1. HfTaC2 (R-3m): GGA-PBE N(E) within ~0.2 eV of EF 0.276 states/eV per atom, avg. Fermi velocity vF 7.527 10⁵ m/s